Computed values

[DFT (PBEsol)] YSc2InN4 (P2/m), -0.5% uniaxial strain along [001]: directionally averaged hole effective mass (harmonic mean) = 0.389 m0, energy difference ΔE with respect to the unstrained lattice = 0.310 meV/atom, uniaxial normal stress (compression negative) = -1.719 GPa